Simulation summary

Formula; Symmetry; Case; Method; Remark; Highest zone-center phonon [cm⁻¹]
IrSrAs; P6_3/mmc; -; PET-OMat-S (machine-learned potential); without LO-TO splitting; 238
Ti2Te; P6_3/mmc; -; r2SCAN meta-GGA; without LO-TO splitting; 321
SnNbBa2O6; P4/mmm; -; DFT (PBEsol); without LO-TO splitting; 588
ordered AlAs0.8Sb0.2; I-4m2; -; r2SCAN meta-GGA; without LO-TO splitting; 383
RhHf3; Fm-3m; on the lattice of Nb3Rh; HSE06 hybrid DFT; without LO-TO splitting; 182
BiNa2Cs; Pmmn; -0.5% uniaxial strain along [010]; HSE06 hybrid DFT; without LO-TO splitting; 182
CdZnK2STe2; Cm; -; DFT (PBEsol); without LO-TO splitting; 340
Ti2Pt2NiCuAl2; P-4m2; -3% uniaxial strain along [001], other dimensions held; MACE-MPA-0 (machine-learned potential); without LO-TO splitting; 330
GaInSc4N2; P-6m2; -; DFT (PBEsol); without LO-TO splitting; 469
YAsS2; Cm; -; DFT (PBEsol); without LO-TO splitting; 357
Sn3Zn7; C2/m; -; DFT (PBEsol); without LO-TO splitting; 211
GaKTe2; I-42d; -; PET-MAD-S 1.6 (machine-learned potential); without LO-TO splitting; 213
CdAg2VS4; I-4; -; DFT (PBEsol); without LO-TO splitting; 408
SnHfS2Se2; P-3m1; -0.5% biaxial strain in the (0001) plane; rev-vdW-DF2; without LO-TO splitting; 336
PdRuP; F-43m; -; HSE06 hybrid DFT; without LO-TO splitting; 327
WRu5; P-62m; -; r2SCAN meta-GGA; without LO-TO splitting; 241
BiZnI; Cmcm; on the lattice of ZnSbI; DFT-LDA; without LO-TO splitting; 213
Al5In3P6As2; R3m; -; PET-MAD-S 1.6 (machine-learned potential); without LO-TO splitting; 462
WTa; Cmmm; -; DFT (PBEsol); without LO-TO splitting; 199
SnCl3Br; Pmn2_1; -; r2SCAN+D3(BJ); without LO-TO splitting; 387
In2Al3As5; I-4m2; on the lattice of Ga2Al3As5; r2SCAN meta-GGA; without LO-TO splitting; 407
Si6CSn2Ge3; C2; +1.6% biaxial strain in the (001) plane, other dimensions held; SevenNet-0 (machine-learned potential); without LO-TO splitting; 550
Mo2TaN; C2/m; -; rev-vdW-DF2; without LO-TO splitting; 653
solid hydrogen peroxide (HO); -; at 4 GPa; HSE06+D3; without LO-TO splitting; 3357